wurtzite AlN [P63mc], C on N's site next to Ga on Al's site, charge +1, spin 1, about C1 symmetry, nucleus: Al with 3 N at 1.85 to 1.89 Å and 1 C at 1.98 Å, 1.98 Å from the atom with the most spin
functional: DD-PBE0 on HSE06 geometries
remark: the isotropic part lacks core polarization
isotropic ²⁷Al HFCC: -18.8 MHz
axial part b of the aluminum-27 hyperfine interaction (A∥ = A_iso + 2b): 2.28 MHz

α-aluminium oxide, vacancy–gallium complex (V_Al–Ga_Al), charge -1, spin 1, about C1 symmetry, nucleus: Al with 6 O at 1.89 to 1.94 Å, part of the defect, 3.74 Å from the atom with the most spin
functional: PBEsol on HSE06 geometries
remark: the isotropic part lacks core polarization
isotropic ²⁷Al HFCC: -0.76 MHz
axial part b of the aluminum-27 hyperfine interaction (A∥ = A_iso + 2b): 0.22 MHz